According to DFT-PBEsol, Ni2P2U (space group I4/mmm, #139) (+2.25% [110] uniaxial strain) has a calculated energy gap of 0.0 eV.
At the DFT-HSE06 level, ordered SnSe0.5Te0.5 (space group Pmn21, #31) shows a calculated energy gap of 0.8 eV.